Simulation summary

Formula & Space group & Case & Method & Remark & Result \\
\hline
ScAl & Pm-3m & Zr dopant on an Al site (ZrAl), chemical-potential range limited by precipitation of the pure elements or by vacancies forming spontaneously, without other compounds as competing phases & r2SCAN meta-GGA & not checked against measurements & dissolution energy of Zr from bulk Zr (Sc-rich) -0.32 eV; dissolution energy of Zr from bulk Zr (Al-rich) 0.67 eV \\
Mo2C & Pbcn & Si on C's site & PBEsol on r2SCAN geometries & not checked against measurements & solution energy of Si relative to bulk Si and diamond 3.24 eV \\
MoP & P-6m2 & interstitial Si atom (Si_i) & RPBE on r2SCAN geometries & not checked against measurements & dissolution energy of Si, referenced to bulk Si 4.61 eV \\
WN & Pm-3m & Bi on W's site, rich limits set by the pure elements or spontaneous vacancies, ignoring other compounds & r2SCAN meta-GGA & not checked against measurements & dissolution energy of Bi from bulk Bi (W-rich) 6.62 eV; dissolution energy of Bi from bulk Bi (N-rich) 5.66 eV \\
extra rubidium atom in porous organosilicate glass (SiCOH) with a 2:3 methyl-to-Si ratio & - & defect charge +1, E_F at mid-gap, mean over cells (lowest-energy site in each) & r2SCAN meta-GGA & not checked against measurements; the glass is a bond-switching model & dissolution energy relative to bulk Rb -1.80 eV; solution energy (atomic Rb reference) -2.55 eV \\
NiSi2 & Fm-3m & Cu dopant on a Ni site (CuNi) & r2SCAN meta-GGA & not checked against measurements & dissolution energy of Cu with elemental bulk Cu and Ni as reference states 2.04 eV \\
interstitial Au in a-SiCN:H with 39 at.% H & - & in the 0 charge state, mean over the most stable site of each cell & DD-PBE0 on r2SCAN geometries & not checked against measurements; the glass is a bond-switching model; charge or spin leaves the guest in some cells & solution energy (atomic Au reference) -0.91 eV \\
NbAl3 & I4/mmm & Cu dopant on a Nb site (CuNb), chemical-potential range limited by precipitation of the pure elements or by vacancies forming spontaneously, without other compounds as competing phases & optB86b-vdW on r2SCAN geometries & not checked against measurements & dissolution energy of Cu from bulk Cu (Nb-rich) 2.23 eV; dissolution energy of Cu from bulk Cu (Al-rich) 0.55 eV \\
Y2O3 in non-crystalline form & - & one triplet O2 molecule, at the minimum-energy site of one simulation cell, centre 1.37 Å from the closest atom of the guest-free glass, closest contact O···O = 2.54 Å & rev-vdW-DF2 on r2SCAN+rVV10 geometries & not checked against measurements; a learned potential made the glass; bonds of the glass change; the search can miss sites where the gas takes an electron or reacts; counted from a lower form of the glass; the gas is partly an ion, which semilocal DFT favours; some of the gas's spin passes to the glass & solution energy (relative to the free gas, negative if bound) 0.01 eV \\
Ru2Al3 & I4/mmm & Ir on Al's site, the lowest of the inequivalent sites, rich limits set by the pure elements or spontaneous vacancies, ignoring other compounds & PBEsol on r2SCAN geometries & not checked against measurements & dissolution energy of Ir from bulk Ir (Ru-rich) 0.84 eV; dissolution energy of Ir from bulk Ir (Al-rich) 1.96 eV \\
HfC & Fm-3m & interstitial Co atom (Co_i) & PBEsol on r2SCAN geometries & not checked against measurements & dissolution energy of Co, referenced to bulk Co 5.77 eV \\
an extra Mg atom in amorphous ZrSiO4 & - & charge +2, Fermi level at mid-gap, mean over cells' lowest sites & DD-PBE0 on r2SCAN geometries & not checked against measurements; a learned potential made the glass & solution energy (atomic Mg reference) -5.68 eV \\
TiAl3 & I4/mmm & one He atom captured by the Al monovacancy, most stable inequivalent Al site, He with 4 Ti + 8 Al neighbours, including the vacancy formation energy, gaseous He reference, Al removed to elemental Al & r2SCAN+rVV10 on rescaled r2SCAN geometries & not checked against measurements & dissolution energy neglecting zero-point vibrations 3.51 eV; solution energy including r2SCAN zero-point energy 3.57 eV \\
TiTaN2 & I41/amd & interstitial Cr, an ordered alloy & PBEsol on r2SCAN geometries & not checked against measurements & dissolution energy of Cr, referenced to bulk Cr 6.51 eV \\
interstitial Ag in a-SiCN:H with 39 at.% H & - & defect charge -1, E_F at mid-gap, mean over cells (lowest-energy site in each) & DD-PBE0 on r2SCAN geometries & not checked against measurements; the glass is a bond-switching model & solution energy (atomic Ag reference) -0.19 eV \\
an extra Au atom in organosilicate glass (SiCOH) with one methyl group to each Si & - & charge 0, mean over cells' lowest sites & r2SCAN+rVV10 on r2SCAN geometries & not checked against measurements; the glass is a bond-switching model & dissolution energy relative to bulk Au 2.90 eV; solution energy (atomic Au reference) -0.92 eV \\
RhSi & Pnma & one C atom captured by the Rh monovacancy, C with 4 Si and 1 Rh neighbours, host Si off its lattice sites, vacancy formation included, C from CH4 releasing H2, μ_Rh from elemental Rh & PBEsol on rescaled r2SCAN geometries & not checked against measurements & dissolution energy neglecting zero-point vibrations 5.72 eV; solution energy including r2SCAN zero-point energy 5.19 eV \\
amorphous TiSi2O6 & - & one Cl2 molecule, at one cell's lowest site, centred 3.08 Å from the nearest atom of the undisturbed glass, closest contact Cl to Ti 2.97 Å & r2SCAN on r2SCAN+rVV10 geometries & not checked against measurements; a learned potential made the glass; for the intact gas, which may also react with the glass & solution energy (relative to the free gas, negative if bound) -0.28 eV \\
WC & P-6m2 & Au on W's site, rich limits set by the pure elements or spontaneous vacancies, ignoring other compounds & optB86b-vdW on r2SCAN geometries & not checked against measurements & dissolution energy of Au from bulk Au (W-rich) 5.47 eV; dissolution energy of Au from bulk Au (C-rich) 4.97 eV \\
TaN & P-62m & La dopant on a Ta site (LaTa), energetically preferred site among the inequivalent ones & PBEsol on r2SCAN geometries & not checked against measurements; may not be converged with the cell's size & dissolution energy of La with elemental bulk La and Ta as reference states 1.75 eV \\
an extra Rh atom in amorphous Ta2O5 & - & charge +2, Fermi level at mid-gap, mean over cells' lowest sites & HSE06 on r2SCAN geometries & not checked against measurements; a learned potential made the glass & solution energy (atomic Rh reference) -3.94 eV \\
an extra Re atom in amorphous Ni60Nb40 & - & relaxed from the largest voids, mean over sites & RPBE on r2SCAN geometries & not checked against measurements; a learned potential made the glass & dissolution energy relative to bulk Re 0.53 eV; solution energy at the transition state of the lowest-barrier hop (bulk Re reference) 2.07 eV \\
Ti3SiC2 & P63/mmc & Ag dopant on a Ti site (AgTi), energetically preferred site among the inequivalent ones & RPBE on r2SCAN geometries & not checked against measurements & dissolution energy of Ag with elemental bulk Ag and Ti as reference states 4.39 eV \\
an extra Bi atom in amorphous Ti42Si8N50 & - & relaxed from the largest voids, mean over sites & PBEsol on r2SCAN geometries & not checked against measurements; a learned potential made the glass & dissolution energy relative to bulk Bi 0.52 eV \\